Calculated properties

Formula  System  Method  Remark  Result
short-circuited capacitor of tetragonal P4mm PbZr<sub>0.5</sub>Ti<sub>0.5</sub>O<sub>3</sub>(001) with Ni-terminated NiAl(001) electrodes  16 cation planes thick, ending in (Zr,Ti)O2 below and PbO above, ordered alloy, CsCl-type NiAl strained to fit the film, abrupt single-domain model, polarized away from the top interface, planes counted from the interface that the polarization points away from  r2SCAN+rVV10  not checked against measurements  out-of-plane polar cation-anion offset in cation plane 13 0.37 Å; out-of-plane polar cation-anion offset in cation plane 14 0.29 Å; out-of-plane polar cation-anion offset in cation plane 15 0.36 Å; out-of-plane polar cation-anion offset in cation plane 16 0.24 Å
short-circuited capacitor of tetragonal P4mm KNbO<sub>3</sub>(001) with Co-terminated CoAl(001) electrodes  16 cation planes thick, ending in NbO2 below and KO above, CsCl-type CoAl strained to fit the film, abrupt single-domain model, polarized toward the top interface, reached by spontaneous reversal from the opposite polarity, planes counted from the interface that the polarization points away from  r2SCAN+rVV10  not checked against measurements  out-of-plane polar cation-anion offset in cation plane 13 0.13 Å; out-of-plane polar cation-anion offset in cation plane 14 0.06 Å; out-of-plane polar cation-anion offset in cation plane 15 0.14 Å; out-of-plane polar cation-anion offset in cation plane 16 -0.20 Å
(001)-oriented ferroelectric KNbO<sub>3</sub> film (P4mm) sandwiched between short-circuited TiN(001) electrodes  16 cation planes thick, ending in NbO2 below and KO above, rock-salt TiN strained to fit the film, started as one domain, polarized toward the top interface, polarity named as it started, planes counted from the interface that the polarization points away from  r2SCAN+rVV10  not checked against measurements; the electrode is strained by up to 6.0%; the film split into two opposed domains, so its polarization and field are only means  out-of-plane polar cation-anion offset in cation plane 13 -0.16 Å; out-of-plane polar cation-anion offset in cation plane 14 -0.14 Å; out-of-plane polar cation-anion offset in cation plane 15 -0.20 Å; out-of-plane polar cation-anion offset in cation plane 16 -0.41 Å
a shorted capacitor of tetragonal (P4mm) PbZr0.5Ti0.5O3 (001) between Rh(001) electrodes  17 cation planes thick, ending in PbO, ordered alloy, fcc Rh strained to fit the film, single domain, planes counted from the interface that the polarization points away from  r2SCAN+rVV10  not checked against measurements; the electrode is strained by up to 6.0%; an interface reacted  out-of-plane polar cation-anion offset in cation plane 13 0.48 Å; out-of-plane polar cation-anion offset in cation plane 14 0.36 Å; out-of-plane polar cation-anion offset in cation plane 15 0.47 Å; out-of-plane polar cation-anion offset in cation plane 16 0.36 Å; out-of-plane polar cation-anion offset in cation plane 17 0.54 Å